Calculated properties

Al₂O₃(010) (space group C2/c, no. 15), 8.6 Å slab
functional: HSEsol
E_vac − E_CBM: 3.07 eV
experiment: Al2O3 (amorphous): electron affinity = 3 eV

TaNbO₅ (space group Cm, no. 8)
functional: AM05
G_Hill: 28.76 GPa
VRH-averaged elastic modulus E: 76.48 GPa
energy relative to the composition-weighted average of Nb₂O₅ and Ta₂O₅ in their C2/m forms: 0.291 meV per atom
ν (Hill average): 0.330
isotropic aggregate VP: 4.821 km s⁻¹
vt (polycrystal): 2.430 km s⁻¹